DFT results

[r²SCAN] amorphous-phase InGaZnO4, Ga atom (bonded to 4 O; 3.44 Å from the defect) at an O vacancy holding one H (charge +1; as H on metal; the missing O was bonded to 3 In and 1 Zn; nearest metals Zn at 1.9 Å, In at 2.0 Å, In at 2.4 Å, In at 2.4 Å and Ga at 3.5 Å) (remark: such values missed their lab check; a learned potential made the glass): C_Q(⁷¹Ga) = 12.0 MHz, asymmetry parameter of the nuclear quadrupole interaction = 0.37